Calculations on an O atom (bonded to 1 In and 3 Zn; 3.33 Å from the defect) at two interstitial H from a split H2 (charge 0; as one H on metal and a hydroxyl; the metals nearest to either H are Zn at 1.6 Å, Zn at 1.7 Å, Zn at 2.5 Å, Zn at 2.5 Å and In at 2.7 Å) in amorphous In-Zn oxide (In:Zn = 1:3) with HSE06 on r²SCAN geometries (remark: such values missed their lab check; a learned potential made the glass; includes a lasting rearrangement of the glass) yield a quadrupole coupling C_Q of ¹⁷O of 3.05 MHz. Calculations on an O atom (bonded to 3 Ga; to 1 In and 3 Ga without the defect; 2.50 Å from the defect) at an O vacancy holding one H (charge -1; as H on metal; the missing O was bonded to 3 Ga; nearest metals Ga at 1.9 Å, Ga at 2.1 Å, Ga at 2.4 Å, Ga at 2.7 Å and Ga at 3.4 Å) in amorphous oxide of In and Ga in the atomic ratio 1:2 with LAK on r²SCAN geometries (remark: such values missed their lab check; a learned potential made the glass; it may ionize in a larger cell; metals trap two of the electrons, and in HSE06 such forms are almost never as stable as charge +1) yield a quadrupole coupling C_Q of ¹⁷O of -3.72 MHz. With r²SCAN, we obtain for an O atom (bonded to 4 Zn; 3.94 Å from the defect) at interstitial H (charge +1; as a hydroxyl; nearest metals Zn at 2.4 Å, Zn at 2.4 Å, Zn at 2.5 Å, Zn at 2.6 Å and In at 2.8 Å) in amorphous In-Zn oxide (In:Zn = 1:2) (remark: such values missed their lab check; a learned potential made the glass) a quadrupole coupling C_Q of ¹⁷O of -1.88 MHz and a field-gradient asymmetry η of 0.58. Calculations on an O atom (bonded to 3 Ga; 3.72 Å from the defect) at an O vacancy (charge +2; the missing O was bonded to 3 Ga; nearest metals Ga at 1.9 Å, Ga at 1.9 Å, Ga at 2.0 Å, Ga at 3.1 Å and Ga at 3.2 Å) in Ga₂O₃ with an amorphous structure with LAK on r²SCAN geometries (remark: such values missed their lab check; a learned potential made the glass) yield a quadrupole coupling C_Q of ¹⁷O of 3.92 MHz. Calculations on an O atom (bonded to 3 In and 1 Ga at 1.90 to 2.38 Å) in amorphous In-Ga-Zn oxide (In:Ga:Zn = 3:1:1) (defect-free, quenched sample 6) with r²SCAN with semicore states (remark: such values missed their lab check; a learned potential made the glass) yield a quadrupole coupling C_Q of ¹⁷O of 2.27 MHz. Calculations on an O atom (bonded to 2 In and 1 Ga; to 2 In and 2 Ga without the defect; 2.41 Å from the defect) at an O vacancy (charge 0; the missing O was bonded to 1 In and 2 Ga; nearest metals Ga at 1.6 Å, In at 1.7 Å, Ga at 2.2 Å, Zn at 2.9 Å and In at 3.1 Å) in amorphous In-Ga-Zn-O (In:Ga:Zn = 2:3:1) with r²SCAN (remark: such values missed their lab check; a learned potential made the glass; the sign means little, as η is near 1) yield a quadrupole coupling C_Q of ¹⁷O of -4.77 MHz and a field-gradient asymmetry η of 0.95. With r²SCAN, we obtain for an O atom (bonded to 2 In and 1 Zn; 3.24 Å from the defect) at two interstitial H from a split H2 (charge 0; as one H on metal and a hydroxyl; the metals nearest to either H are Zn at 1.8 Å, In at 2.0 Å, Zn at 2.5 Å, In at 2.6 Å and In at 2.6 Å) in amorphous In-Zn oxide (In:Zn = 2:1) (remark: such values missed their lab check; a learned potential made the glass) a quadrupole coupling C_Q of ¹⁷O of 4.79 MHz and a field-gradient asymmetry η of 0.66. Calculations on an O atom (bonded to 3 Ga; to 4 Ga without the defect; 3.56 Å from the defect) at interstitial H (charge +1; as a hydroxyl; nearest metals Ga at 2.4 Å, In at 2.6 Å, In at 2.7 Å, In at 2.8 Å and In at 3.1 Å) in amorphous oxide of In and Ga in the atomic ratio 3:1 with HSE06 on r²SCAN geometries (remark: such values missed their lab check; a learned potential made the glass) yield a quadrupole coupling C_Q of ¹⁷O of 3.62 MHz.